CaTi2O4-type MgAl2O4, +3.6% (001) biaxial strain | r2SCAN (remark: doubtful) | energy difference ΔE with respect to the unstrained lattice 30.08 meV atom⁻¹
monoclinic C8H18N2O4 [C2/m, #12], at p = 1 GPa | rVV10 (remark: without LO-TO splitting) | highest-frequency Γ mode without LO–TO splitting 3060 cm-1
tetragonal Ir4CoAl5 [P4/mmm, #123] | mBEEF (remark: doubtful: it includes the strain energy of another functional's geometry) | formation energy from the elements -1.03 eV/atom
monoclinic Cs2CaZn2Te4 [C2/m, #12] | PET-OMat-S (machine-learned potential) (remark: without LO-TO splitting) | highest-frequency Γ mode without LO–TO splitting 199 cm-1
rhombohedral SbNiF6 [R-3, #148], at p = 1.5 GPa | SCAN | magnetic moment per atom 0.13 μB/atom
vacancy-ordered double perovskite Rb2SeBr6 [Fm-3m, #225] | TASK | average electron effective mass 0.57 m_0
Ag2IrI6 [R-3] | r2SCAN+D3(BJ)-ATM | DOS near E_F (about ±0.2 eV) 0.981 states/eV per atom
monoclinic Ca4H6BrCl [C2/m, #12], uniaxially strained by -3% along [010] | AM05 | average electron effective mass 0.67 m_0